DFT results

hexagonal MoSTe (space group P6_3mc, #186) by rev-vdW-DF2 => shear modulus (Hill average) 38.25 GPa, Young's modulus (Hill average) 92.26 GPa, elastic constant C11 170.9 GPa, elastic constant C12 40.33 GPa, elastic constant C13 13.73 GPa
monoclinic Sr2AuBiO6 (strontium gold bismuth oxide) (space group C2/m, #12) by PBEsol => hole mass (harmonic mean over directions) 2.939 m_e, shear modulus (Hill average) 31.65 GPa, Young's modulus (Hill average) 85.98 GPa, Poisson's ratio (Hill average) 0.358, longitudinal speed of sound in a polycrystal 4.381 km/s
tetragonal Sc5Co4Sb (scandium cobalt antimonide) (space group P4/mmm, #123), spins ferromagnetic by HSE06 (remark: doubtful: it includes the strain energy of another functional's geometry) => formation energy -0.44 eV/atom
ZrSeTe (space group P21/m), at 4 GPa by r2SCAN+D3(BJ) => lattice constant a 6.182 Å, lattice constant b 3.794 Å, lattice constant c 6.578 Å, density 6.410 g/cm³, mean distance to the nearest neighbour 2.724 Å, shortest distance from Te to its first shell of neighbours 2.856 Å
tetragonal CrPd3 intermetallic (space group I4/mmm, #139), at 2.5 GPa by r²SCAN => density of states within about 0.2 eV of the Fermi level 1.218 states/eV per atom, spin polarisation near the Fermi level 67.61 %, largest spin moment on one atom 3.490 μB
NbWAgCu (space group Pmm2) by PBEsol => density of states within about 0.2 eV of the Fermi level 0.708 states/eV per atom, mean Fermi velocity 4.167 10⁵ m/s
tetragonal CoZn6Pd intermetallic (space group P4/mmm, #123), at 15 GPa by BEEF-vdW => calculated band gap 0.00 eV
tetragonal Co2FePtNi2 intermetallic (space group P4mm, #99) by r²SCAN => volume 11.9 Å³/atom